Benchmark for monoclinic Pt3Si

Density. Calculations give 17.1 g/cm³ with r2SCAN meta-GGA, 17.44 g/cm³ with DFT (PBEsol) and 17.53 g/cm³ with revTPSS. In the lab it is 17.56 g/cm³ (α, low-temperature, GePt3 type).